Calculated properties

- MgSnZn2Te4 (space group No. 12): PET-MAD-S 1.6 (machine-learned potential) GH 25.59 GPa, Hill-averaged Young's modulus 65.64 GPa, Poisson's ratio (Hill) 0.282, speed of sound (longitudinal, polycrystalline) 3.689 km s⁻¹, S-wave velocity of the polycrystalline material 2.031 km s⁻¹, elastic Debye temperature θD 226.8 K
- TaRhPtMn (space group No. 119): MACE-MPA-0 (machine-learned potential) GH 90.22 GPa, Hill-averaged Young's modulus 236.3 GPa, ω_max(Γ) of the simulation cell 205.1 cm^-1, Poisson's ratio (Hill) 0.309, speed of sound (longitudinal, polycrystalline) 4.743 km s⁻¹, S-wave velocity of the polycrystalline material 2.492 km s⁻¹
- GaAl3Sb4 (space group Cm): r²SCAN GH 32.10 GPa, Hill-averaged Young's modulus 80.65 GPa, Poisson's ratio (Hill) 0.256, hardness (Vickers, empirical estimate) 4.847 GPa, speed of sound (longitudinal, polycrystalline) 4.664 km s⁻¹
- Pd2AuZn6 (space group P-62m): MACE-MPA-0 (machine-learned potential) GH 22.35 GPa, Hill-averaged Young's modulus 62.44 GPa, elastic modulus C11 151.0 GPa, elastic modulus C12 111.8 GPa, elastic modulus C13 68.92 GPa, elastic modulus C33 124.5 GPa
- BaCaAg2As2 (space group No. 164): LDA+SOC GH 36.29 GPa, Hill-averaged Young's modulus 91.51 GPa, elastic modulus C11 147.5 GPa, elastic modulus C12 56.86 GPa, elastic modulus C13 35.56 GPa, elastic modulus C33 70.44 GPa
- Ta2ZrTiN4 (space group Cmmm): PET-MAD-S 1.6 (machine-learned potential) GH 108.9 GPa, Hill-averaged Young's modulus 285.6 GPa, Poisson's ratio (Hill) 0.312, speed of sound (longitudinal, polycrystalline) 6.063 km s⁻¹, S-wave velocity of the polycrystalline material 3.172 km s⁻¹, elastic Debye temperature θD 479.6 K
- Mg2CdZn3Se6 (space group No. 156): MACE-MPA-0+D3(BJ) (machine-learned potential) GH 17.94 GPa, Hill-averaged Young's modulus 48.53 GPa, elastic modulus C11 80.90 GPa, elastic modulus C12 44.98 GPa, elastic modulus C13 35.65 GPa, elastic modulus C33 98.01 GPa
- NbRuCu4 (space group No. 216): MACE-MPA-0 (machine-learned potential) GH 65.77 GPa, Hill-averaged Young's modulus 177.2 GPa, elastic modulus C11 311.9 GPa, elastic modulus C12 133.2 GPa, elastic modulus C44 53.48 GPa, Poisson's ratio (Hill) 0.347
- YPdLi4 (space group F-43m): PET-MAD-S 1.6 (machine-learned potential) GH 3.54 GPa, Hill-averaged Young's modulus 10.31 GPa, elastic modulus C11 55.31 GPa, elastic modulus C12 32.34 GPa, elastic modulus C44 1.15 GPa, Poisson's ratio (Hill) 0.457
- AuRhO2 (space group No. 166): PET-OMAD-S (machine-learned potential) GH 45.12 GPa, Hill-averaged Young's modulus 125.1 GPa, elastic modulus C11 221.3 GPa, elastic modulus C12 129.0 GPa, elastic modulus C13 163.1 GPa, elastic modulus C33 363.3 GPa
- TlGa2AlAs4 (space group No. 121): PET-OMAD-S (machine-learned potential) GH 29.66 GPa, Hill-averaged Young's modulus 76.21 GPa, elastic modulus C11 83.77 GPa, elastic modulus C12 45.69 GPa, elastic modulus C13 46.59 GPa, elastic modulus C33 85.97 GPa
- Ra4TeSeF4 (space group No. 65): SOGGA GH 19.43 GPa, Hill-averaged Young's modulus 50.54 GPa, ω_max(Γ) of the simulation cell 275.4 cm^-1, E_mix (ref. Ra2TeF2 and Ra2SeF2, both I4/mmm) 9.257 meV per atom, Poisson's ratio (Hill) 0.301, speed of sound (longitudinal, polycrystalline) 3.035 km s⁻¹
- Sr2Zn (space group I4/mmm): SevenNet-l3i5 (machine-learned potential) GH 12.02 GPa, Hill-averaged Young's modulus 30.16 GPa, elastic modulus C11 38.42 GPa, elastic modulus C12 8.68 GPa, elastic modulus C13 11.75 GPa, elastic modulus C33 43.50 GPa
- LuYTl2Te3S (space group Pm): PET-MAD-S 1.6 (machine-learned potential) GH 20.53 GPa, Hill-averaged Young's modulus 50.49 GPa, Poisson's ratio (Hill) 0.230, speed of sound (longitudinal, polycrystalline) 2.898 km s⁻¹, S-wave velocity of the polycrystalline material 1.717 km s⁻¹, elastic Debye temperature θD 177.6 K
- Ti4Ag (space group No. 139): EAM (force field) GH 31.56 GPa, Hill-averaged Young's modulus 85.49 GPa, elastic modulus C11 158.9 GPa, elastic modulus C12 47.91 GPa, elastic modulus C13 86.54 GPa, elastic modulus C33 120.0 GPa
- W3Nb (space group No. 40): SevenNet-l3i5 (machine-learned potential) GH 72.80 GPa, Hill-averaged Young's modulus 200.6 GPa, Poisson's ratio (Hill) 0.378, speed of sound (longitudinal, polycrystalline) 4.818 km s⁻¹, S-wave velocity of the polycrystalline material 2.137 km s⁻¹, elastic Debye temperature θD 280.4 K
- HfCuGeSi (space group No. 129): SevenNet-l3i5 (machine-learned potential) GH 50.65 GPa, Hill-averaged Young's modulus 134.0 GPa, elastic modulus C11 186.8 GPa, elastic modulus C12 97.35 GPa, elastic modulus C13 103.5 GPa, elastic modulus C33 157.2 GPa
- CaRhO6I (space group P312): MACE-MPA-0+D3(BJ) (machine-learned potential) GH 47.54 GPa, Hill-averaged Young's modulus 121.8 GPa, elastic modulus C11 195.1 GPa, elastic modulus C12 75.17 GPa, elastic modulus C13 58.63 GPa, elastic modulus C33 104.3 GPa
- BaAg2SiS3Se (space group P1): PET-OMat-S+D3(BJ) (machine-learned potential) GH 18.05 GPa, Hill-averaged Young's modulus 48.09 GPa, Poisson's ratio (Hill) 0.332, speed of sound (longitudinal, polycrystalline) 3.795 km s⁻¹, S-wave velocity of the polycrystalline material 1.905 km s⁻¹, elastic Debye temperature θD 223.0 K
- Pt7Au (space group No. 225): N12 GH 58.49 GPa, Hill-averaged Young's modulus 162.7 GPa, elastic modulus C11 296.8 GPa, elastic modulus C12 223.7 GPa, elastic modulus C44 80.10 GPa, Poisson's ratio (Hill) 0.391
- CsRbP2F8 (space group C2): GGA-PBEsol GH 4.08 GPa, Hill-averaged Young's modulus 11.06 GPa, Poisson's ratio (Hill) 0.356, speed of sound (longitudinal, polycrystalline) 2.454 km s⁻¹, S-wave velocity of the polycrystalline material 1.160 km s⁻¹
- BaSrGa4O8 (space group P-31m): GGA-PBEsol GH 37.78 GPa, Hill-averaged Young's modulus 100.5 GPa, elastic modulus C11 156.9 GPa, elastic modulus C12 97.72 GPa, elastic modulus C13 60.30 GPa
- Fr2NaGaCl6 (space group No. 225): GGA-PBEsol GH 12.58 GPa, Hill-averaged Young's modulus 31.75 GPa, elastic modulus C11 39.50 GPa, elastic modulus C12 13.55 GPa, elastic modulus C44 12.33 GPa, ω_max(Γ) of the simulation cell 280.0 cm^-1
- CaSiF6 (space group No. 148): PET-MAD-S 1.6 (machine-learned potential) GH 19.75 GPa, Hill-averaged Young's modulus 39.92 GPa, elastic modulus C11 38.13 GPa, elastic modulus C12 -16.16 GPa, elastic modulus C13 12.81 GPa, elastic modulus C33 51.47 GPa
- ZnInGaS3Te (space group P1): PET-OMAD-S+D3(BJ) (machine-learned potential) GH 23.11 GPa, Hill-averaged Young's modulus 58.98 GPa, ω_max(Γ) of the simulation cell 336.3 cm^-1, Poisson's ratio (Hill) 0.276, speed of sound (longitudinal, polycrystalline) 3.944 km s⁻¹, S-wave velocity of the polycrystalline material 2.194 km s⁻¹
- ZnTaVO6 (space group P1): MACE-MPA-0 (machine-learned potential) GH 24.57 GPa, Hill-averaged Young's modulus 61.56 GPa, ω_max(Γ) of the simulation cell 961.8 cm^-1, Poisson's ratio (Hill) 0.253, speed of sound (longitudinal, polycrystalline) 4.014 km s⁻¹, S-wave velocity of the polycrystalline material 2.309 km s⁻¹
- Mo4Pt3Ag (space group Cmm2): EAM (force field) GH 26.57 GPa, Hill-averaged Young's modulus 74.94 GPa, Poisson's ratio (Hill) 0.410, speed of sound (longitudinal, polycrystalline) 3.568 km s⁻¹, S-wave velocity of the polycrystalline material 1.391 km s⁻¹, elastic Debye temperature θD 185.2 K
- Ta2CrMn2Re (space group C2/m): PET-OMat-S (machine-learned potential) GH 65.63 GPa, Hill-averaged Young's modulus 179.3 GPa, Poisson's ratio (Hill) 0.366, speed of sound (longitudinal, polycrystalline) 4.745 km s⁻¹, S-wave velocity of the polycrystalline material 2.181 km s⁻¹, elastic Debye temperature θD 301.8 K
- Al3GaSnSb2Te (space group No. 8): PET-OMAD-S (machine-learned potential) GH 25.46 GPa, Hill-averaged Young's modulus 64.40 GPa, ω_max(Γ) of the simulation cell 330.3 cm^-1, E_mix (ref. Ga4SnSb2Te and Al4SnSb2Te, both I-42m) 0.666 meV per atom, Poisson's ratio (Hill) 0.265, speed of sound (longitudinal, polycrystalline) 4.194 km s⁻¹
- LaAg2Al3 (space group No. 191): MACE-MPA-0 (machine-learned potential) GH 43.68 GPa, Hill-averaged Young's modulus 111.7 GPa, elastic modulus C11 127.8 GPa, elastic modulus C12 54.33 GPa, elastic modulus C13 57.27 GPa, elastic modulus C33 169.9 GPa
- YScSeS (space group No. 6): MACE-MPA-0 (machine-learned potential) GH 50.13 GPa, Hill-averaged Young's modulus 124.9 GPa, ω_max(Γ) of the simulation cell 294.2 cm^-1, E_mix (ref. YScSe2 and YScS2, both R3m) 5.344 meV per atom, Poisson's ratio (Hill) 0.245, speed of sound (longitudinal, polycrystalline) 5.581 km s⁻¹
- Mg3Zn2Se5 (space group No. 166): MACE-MPA-0 (machine-learned potential) GH 32.96 GPa, Hill-averaged Young's modulus 84.69 GPa, elastic modulus C11 113.6 GPa, elastic modulus C12 45.40 GPa, elastic modulus C13 38.42 GPa, elastic modulus C33 119.1 GPa